Q: What does DFT-PBEsol give for Pb2ClF5 (space group I4mm) (remark: without LO-TO splitting)?
A: The top zone-centre optical mode is 457 cm⁻¹.

Task: estimate the DFT-r2SCAN result for the barium chromium fluoride BaCrF6 (space group R-3m) (+0.5% biaxial strain parallel to (0001)) (remark: without LO-TO splitting).
Answer: top zone-centre optical mode 615 cm⁻¹

Task: estimate the HSEsol result for infinite-layer LaNiO2 (-2.4% biaxial strain parallel to (001)) (remark: doubtful; without LO-TO splitting).
Answer: top zone-centre optical mode 651 cm⁻¹

Task: estimate the DFT (LDA) result for full-Heusler TiFe2Ge (space group Fm-3m) (remark: without LO-TO splitting).
Answer: top zone-centre optical mode 309 cm⁻¹